Computed values

## freestanding ZnO thin film with (11-20) orientation and 10 cation layers derived from the wurtzite structure (P63mc), double-sided H₂O adsorption, 3 per side per 29 Å² cell
r2SCAN+rVV10 results
remark: not checked against measurements
mean bond length of O bound to 3 cations (at the surface): 1.92 Å
mean Bader charge of O bound to 3 cations (at the surface): -1.27 e
mean bond length of OH bound to 1 cation (at the surface): 1.95 Å
mean Bader charge of OH bound to 1 cation (at the surface): -0.66 e
mean bond length of OH bound to 3 cations (at the surface): 2.04 Å
mean Bader charge of OH bound to 3 cations (at the surface): -0.65 e

## Ge–Ge bond rupture on HF₂⁻ attack in aqueous medium (germanium represented by the cluster GeHF₂–GeH₃), 3 additional explicit H₂O, etchant at 1 mol L⁻¹, alternative pathway (associative) rather than the lowest found
r2SCAN-D4/SMD//B3LYP-D4 results
remark: this method missed its lab check; rough, as a constrained structure stands in for a saddle; ωB97M-V's barriers for Ge and SiGe are far above those from measured etch rates
Gibbs energy barrier at 25 °C (largest rise from the reactants or any minimum reached first): 121.5 kJ/mol